Simulation summary

crystal, system, method, remark, thermodynamically stable charge state with EF at the 4H-SiC valence band maximum [e], defect charge state with the Fermi level at the conduction band edge of 4H-SiC [e]
O vacancy with added F near the interface of SiO2 on the polar faces of 4H-SiC, "3.1 Å into a-SiO2 from interface 1, SiO2/4H-SiC(0001) (Si face)", HSE06, one site in one model; shallow levels aren't counted, 1, -1